Simulation summary

* Hf2Ta2NbCN4 [#8]: DFT-PBE formation energy -1.3 eV atom⁻¹
* WMoS4 [C2/m], sheet, 4 layers: DFT (LDA) conduction band minimum below the vacuum level 4.5 eV
* Sr4AlTaO8 [#12], substitutional nitrogen impurity at the oxygen site (N(O)) (next to 1 Ta), dopant: N, 6.25%: DFT-PBE net magnetic moment of the simulation cell (spin only) 1 Bohr magnetons
* HfSiO4 [Cmmm], (010) surface, 6.5 Å film: DFT-PBEsol conduction band minimum below the vacuum level 5.3 eV
* wurtzite SiGe [P63mc], neutral Si interstitial, 48-atom cell, Ge-rich: DFT-PBE E_f 3.0 eV
* LuScGe2O7 [#5]: vdW-DF (remark: doubtful: it includes the strain energy of another functional's geometry) formation energy -2.6 eV atom⁻¹
* CuSe [Pmmn], sheet, 1 layer: PBE+D3 DOS within ~0.2 eV of E_F 0.390 states/eV per atom
* MnFePdSi [#216]: MACE-MPA-0 (machine-learned potential) isotropic shear modulus μ (Hill approximation) 48.86 GPa, isotropic Young's modulus in the Voigt–Reuss–Hill (VRH) scheme 132.7 GPa, elastic constant C11 189.4 GPa, elastic constant C12 138.7 GPa, elastic constant C44 75.62 GPa, VRH Poisson's ratio 0.358
* wurtzite BP [#186], (10-10) facet, 8.3 Å thick film: PBE+D3(BJ) (remark: doubtful: it includes the strain energy of another functional's geometry) E_surf 1.9 J/m²
* CoNiSi2, thin (010)-oriented layer, roughly 12 angstroms thick, using the ordered phase's crystallographic axes, outermost cobalt atoms replaced by iridium: DFT-PBE calculated electronic band gap 0.0 eV
* Si3GeO8 [P-4m2]: rigid-ion Morse (force field) (remark: doubtful: the cell and its end members may not have kept one structure) ΔE_mix vs. Fd-3m SiO2 and Fd-3m GeO2 8.045 meV per atom
* HfZrGe2S2 [P4mm], neutral S-on-Ge antisite, 24-atom cell, from the pure elements: DFT-PBEsol (remark: doubtful: it includes the strain energy of another functional's geometry) E_f 0.2 eV
* sylvanite AuAgTe4, substitutional antimony impurity at the silver site (Sb(Ag)), on 1 of 4 sublattice sites: DFT-PBEsol (remark: doubtful) substitution energy 0.1 eV
* Be2MnCo [#225], (110) facet, 5.6 Å thick film: DFT-PBEsol DOS within ~0.2 eV of E_F 0.668 states/eV per atom, spin polarization around the Fermi energy -26.48 %, maximum site-projected spin moment 2.914 Bohr magnetons
* PbS, thin (110)-oriented layer, roughly 8 Å in thickness, outermost Pb sites occupied by Ge: rev-vdW-DF2 mean nearest-neighbour distance 2.642 Å, vertical distance between the top and bottom atoms 5.875 Å, substituent–host nearest-neighbor distance in the film 2.554 Å
* M'-YTaO4, substitutional nitrogen impurity at the oxygen site (N(O)) (4-fold site), dopant: N, 12.5%: DFT-PBE unit-cell parameter a 5.103 Å, unit cell dimension b 5.530 Å, lattice parameter c 5.458 Å, mean distance between the dopant and the closest atom 2.001 Å, volume change per atom 1.235 %
* Te4TiGeO12 [#2]: DFT-PBEsol cell volume per atom 15 Å3/atom
* demicheleite-(Cl) (BiSCl) [#62], neutral vacancy on the chlorine sublattice (V(Cl)), 24-atom cell, μ_i = μ_i(pure element): DFT (LDA) E_f 2.8 eV
* InAlSb2 [#160], neutral vacancy on the antimony sublattice (V(Sb)) (next to 1 Al and 3 In), 28 atoms/cell: DFT-PBE mean outward relaxation of the nearest neighbours around the defect -0.328 Å, maximum host-atom displacement 0.645 Å
* ZrTiN2Cl2 [Pmm2], sheet, 2 layers: DFT-PBE (remark: doubtful) ionization potential 6.0 eV
* B31 NiSi, (001) facet, 5.6 Å thick film: DFT-PBEsol work function Φ 4.4 eV [measured: NiSi (Pnma): work function = 4.82 eV]
* RuCoSi2 [#4], (001) facet, 13.7 Å thick film: DFT-PBEsol mean nearest-neighbour distance 2.323 Å, film thickness measured between the outermost atomic centers 12.13 Å, minimum nearest-neighbour distance 2.259 Å
* greenockite (CdS), (10-10) facet, 18.2 Å thick film: DFT-PBE mean nearest-neighbour distance 2.532 Å, film thickness measured between the outermost atomic centers 16.17 Å, minimum nearest-neighbour distance 2.436 Å
* rock-salt LuBi [Fm-3m], (001) surface, 6.1 Å film: WC (remark: doubtful) DOS within ~0.2 eV of E_F 0.126 states/eV per atom
* Ga2Al3Sb5 [#8], neutral gallium antisite on the aluminum site (Ga(Al)) (site 1 of 3), 30 atoms/cell: DFT (r2SCAN) calculated width of the largest electronic gap close to E_F 0.846 eV, calculated E_gap (HOMO-LUMO) 0.846 eV
* Ti2CN [#166], neutral carbon interstitial (C(i)), 28-atom cell, μ_i = μ_i(pure element): WC (remark: doubtful: it includes the strain energy of another functional's geometry) E_f 5.6 eV
* MgZnW2O8 [#3], neutral vacancy on the tungsten sublattice (V(W)) (site 2 of 2), 24 atoms/cell: LDA+U net magnetic moment of the simulation cell (spin only) 5.998 Bohr magnetons, maximum site-projected spin moment 1.016 Bohr magnetons
* NaAuSe [P63/mmc], (11-20) surface, 6.6 Å film: DFT-PBEsol conduction band minimum below the vacuum level 3.9 eV
* W2MoGe2Si4 [#44]: SevenNet-l3i5 (machine-learned potential) bulk modulus B_0 218 GPa
* ScGa2AlN4 [P-42m], neutral Sc-on-Al antisite, 32-atom cell, from the pure elements: revTPSS (remark: doubtful: it includes the strain energy of another functional's geometry) E_f 0.0 eV
* InAl2P3 [#156]: DFT-PBEsol (remark: doubtful: it includes the strain energy of another functional's geometry) formation energy 0.1 eV atom⁻¹
* ZrNiSi2 [#31]: DFT-PBEsol cell volume per atom 14 Å3/atom